First-principles data

Formula & Theory & Length of the reacting Hf–I bond in the first reactant [Å] & Hf–I Mayer bond order in the first reactant (reacting bond) & First reactant's Hirshfeld charge on hafnium [e] & Bond distance d(B–H) (reactant 2, reacting bond) [Å] & MBO(B–H) for the reacting bond in the second reactant & q_Hirshfeld(B) in reactant 2 [e] \\
\hline
the gas-phase ligand exchange HfH2I2 + BH3 → HfH3I + BH2I & ωB97X-D3(BJ) & 2.65 & 1.20 & 0.55 & 1.20 & 0.98 & 0.18 \\